Calculations on CsInHf₂O₆ (space group P4/mmm) with SCAN yield a computed band gap of 0.47 eV.